First-principles data

* trirutile Al2TeO6, valence-band holes: HSE06+SOC S (600 K, doping 1e+18 cm⁻³) 622 μV K⁻¹, S (600 K, doping 1e+19 cm⁻³) 424 μV K⁻¹, S (600 K, doping 1e+20 cm⁻³) 232 μV K⁻¹, S (600 K, doping 1e+21 cm⁻³) 79 μV K⁻¹
* monoclinic InAgTeS (#9), n-type conduction: r²SCAN+SOC (remark: The undoped crystal's own electrons and holes change the coefficient by 10 μV/K or more up to 10¹⁸ per cm³ at 900 K, and the second set's often at heavier doping and lower temperature too. Those values hang on the gap, and on giving electrons and holes the same relaxation time. r2SCAN usually makes a gap too narrow. HSE06 gives these bands a gap of 1.09 eV) maximum power factor divided by relaxation time at 300 K 1.2 ×10¹⁰ W/(m K² s), maximum power factor divided by relaxation time at 600 K 3.3 ×10¹⁰ W/(m K² s), maximum power factor divided by relaxation time at 900 K 6.0 ×10¹⁰ W/(m K² s)
* monoclinic AgLaBaO3 (#11), n-type conduction: r²SCAN+SOC S (300 K, doping 1e+18 cm⁻³) -512 μV K⁻¹, S (300 K, doping 1e+19 cm⁻³) -317 μV K⁻¹, S (300 K, doping 1e+20 cm⁻³) -150 μV K⁻¹, S (300 K, doping 1e+21 cm⁻³) -68 μV K⁻¹
* SrO2 (C2/c), electrons: HSE06+SOC S (600 K, doping 1e+18 cm⁻³) -658 μV K⁻¹, S (600 K, doping 1e+19 cm⁻³) -460 μV K⁻¹, S (600 K, doping 1e+20 cm⁻³) -264 μV K⁻¹, S (600 K, doping 1e+21 cm⁻³) -98 μV K⁻¹
* AgBiO2 (P21/m): r²SCAN and r²SCAN+rVV10 ion-clamped dielectric constant 6.21, phonon contribution to the static permittivity 12.2, refr. index 2.49, birefringence magnitude 0.194, sub-bandgap reflectance 0.183, optical polarizability 10.2 Å³ per formula unit
* AgAlSiO4 (I-4), at 600 K: r2SCAN force from third-order IFCs as % of that from second-order IFCs at classical thermal displacements 20, Γ_4ph as a percentage of Γ_total for heat-carrying phonons 21, percentage contribution of tunneling to thermal conductivity 23
* rhombohedral HoLiSe2 (#166): HSE06 ion-clamped dielectric constant 5.95, refr. index 2.44, birefringence magnitude 0.202, sub-bandgap reflectance 0.175, optical polarizability 13.6 Å³ per formula unit
* triclinic Re3TlSe4Cl2 (#2), T/K = 300: r²SCAN+rVV10 median speed of heat-carrying phonons along the lowest-κ direction 0.69 km/s, median lifetime of heat-carrying phonons along the direction of lowest thermal conductivity 17 ps
* monoclinic RhAsP (#14), n-type conduction: r²SCAN+SOC (remark: The undoped crystal's own electrons and holes change the coefficient by 10 μV/K or more up to 10¹⁹ per cm³ at 600 K and up to 10²⁰ at 900 K, and the second set's often at heavier doping and lower temperature too. Those values, of which some even have their sign reversed, hang on the gap, and on giving electrons and holes the same relaxation time. r2SCAN usually makes a gap too narrow. HSE06 gives these bands a gap of 0.87 eV) S (600 K, doping 1e+18 cm⁻³) -90 μV K⁻¹, S (600 K, doping 1e+19 cm⁻³) -577 μV K⁻¹, S (600 K, doping 1e+20 cm⁻³) -400 μV K⁻¹, S (600 K, doping 1e+21 cm⁻³) -204 μV K⁻¹
* trigonal RhNaRb2H6 (#164): r2SCAN (remark: without LO-TO splitting) top zone-centre optical mode 1826 cm⁻¹
* tetragonal IrHoSi3 (#107): r²SCAN+SOC (remark: The undoped crystal's own electrons and holes change the coefficient by 10 μV/K or more up to 10²¹ per cm³ at 300 K, up to 10²¹ at 600 K and up to 10²¹ at 900 K, and the second set's often at heavier doping and lower temperature too. Those values hang on the overlap, and on giving electrons and holes the same relaxation time. In the DFT code and without spin-orbit coupling, HSE06 gives these bands no gap) undoped electrical conductivity over relaxation time at 300 K 340 ×10¹⁸ per Ω m s, undoped electrical conductivity over relaxation time at 600 K 350 ×10¹⁸ per Ω m s, undoped electrical conductivity over relaxation time at 900 K 350 ×10¹⁸ per Ω m s
* antiperovskite Sr3GeO (#62): r²SCAN+rVV10 phonon cutoff frequency 371 cm⁻¹, mean phonon frequency 153 cm⁻¹, θD (from mean phonon frequency) 294 K, width of the largest phonon bandgap 42 cm⁻¹, zero-point vibrational energy (ZPVE) 28.5 meV atom⁻¹, heat capacity per unit mass at constant volume and 298 K 0.335 J/(g K)
* rhombohedral Al7Au3Ca (#167): r2SCAN average Ca vibrational frequency ωav 176 cm⁻¹, average Au vibrational frequency ωav 99 cm⁻¹, average Al vibrational frequency ωav 243 cm⁻¹
* trigonal Nb3SBr7 (#156): r2SCAN (remark: signs depend on the cell's orientation) second-order non-linear optical coefficient d33 -152 pm/V, second-order non-linear optical coefficient d31 18.4 pm/V, second-order non-linear optical coefficient d22 -1.04 pm/V
* monoclinic Hf2RbBr9 (#13), T/K = 300: r²SCAN+rVV10 median phonon mean free path for heat conduction 7.1 nm, κ-weighted median phonon speed 1.1 km/s, median phonon scattering time for heat-carrying modes 6.0 ps
* hexagonal HfAg2F6 (#189), n-type conduction: r²SCAN+SOC maximum power factor divided by relaxation time at 300 K 3.1 ×10¹⁰ W/(m K² s), maximum power factor divided by relaxation time at 600 K 8.6 ×10¹⁰ W/(m K² s), maximum power factor divided by relaxation time at 900 K 16 ×10¹⁰ W/(m K² s)